ωB97M-V/C-PCM//B3LYP-D4 run on the aqueous oxidation of the Ge-H bond of GeH(GeH3)2-H (a cluster model of germanium) by Br2, 3 further explicit waters, etchant at 1 mol/L, one-step oxidation (remark: this method missed its lab check; no saddle was found, so a constrained structure stands in for it) finished: Gibbs energy at 25 °C of the activated complex (forming Ge···Br and H···Br, breaking Ge···H and Br···Br) minus that of the isolated reactants = 41.9 kJ mol⁻¹
ωB97M-V/C-PCM//B3LYP-D4 run on H₃O⁺-assisted hydrolysis of WO₂(OH)–OWO₂OH (a cluster mimicking WO₃) at the W–O bond in water, 1 further explicit water, etchant at 1 mol/L, hydrolysis (remark: this method missed its lab check; in ωB97M-V/SMD it lies below a neighboring minimum, so is no barrier from that side; includes the metal's uptake of water; the metal may hold too few waters; with so few waters the separated reactants lie too high, so the etchant seems too reactive; forms with a further bridge, which can be much lower, were left out) finished: ΔG‡ (W–O cleavage, 25 °C, vs. separated reactants) = 39.3 kJ mol⁻¹
LC-ωPBE-D3(BJ)/SMD//B3LYP-D4 run on Zr–O bond scission in aqueous Zr(OH)₃-OZr(OH)₃, a molecular model of ZrO₂, by H2O with the aid of NH₃, 3 further explicit waters, etchant at 1 mol/L, hydrolysis (remark: this method missed its lab check; in ωB97M-V/SMD it lies below a neighboring minimum, so is no barrier from that side; includes the metal's uptake of water; the metal may hold too few waters; forms with a further bridge, which can be much lower, were left out) finished: ΔG‡ (Zr–O cleavage, 25 °C, vs. separated reactants) = -50.2 kJ mol⁻¹
ωB97M-V/C-PCM//B3LYP-D4 run on the aqueous cleavage of the Zn-O bond of Zn(OH)(H2O)2-OZn(OH)(H2O)2 (a cluster model of an oxide of In, Ga, Zn or Sn, such as IGZO or ITO) by water (helped by NH3), 3 further explicit waters, etchant at 1 mol/L, hydrolysis (remark: this method missed its lab check; includes the metal's uptake of water; the metal may hold too few waters; forms with a further bridge, which can be much lower, were left out) finished: ΔG‡ (Zn–O cleavage, 25 °C, vs. separated reactants) = 5.8 kJ mol⁻¹
ωB97M-V/SMD//B3LYP-D4 run on aq. Br₂ oxidation of AlCl₂(H₂O)-SbH₂ (Al-Sb bond, AlSb cluster model), 3 further explicit waters, etchant at 1 mol/L, one-step oxidation (remark: this method missed its lab check; no saddle was found, so a constrained structure stands in for it; includes the metal's uptake of water; the metal may hold too few waters) finished: Gibbs energy of the transition state relative to the separated reactants (Sb-Br forms, Al-Sb breaks and Br-Br breaks, 25 °C) = 7.9 kJ/mol
r2SCAN-D4/SMD//B3LYP-D4 run on Ta-O bond-breaking step in wet etching of Ta₂O₅ (modeled by the TaO(OH)₂-OTaO(OH)₂ cluster) by liquid water, 2 further explicit waters, in pure water, hydrolysis (remark: this method missed its lab check; in ωB97M-V/SMD it lies below a neighboring minimum, so is no barrier from that side; includes the metal's uptake of water; the metal may hold too few waters; forms with a further bridge, which can be much lower, were left out) finished: ΔG‡ (Ta–O cleavage, 25 °C, vs. separated reactants) = -23.6 kJ mol⁻¹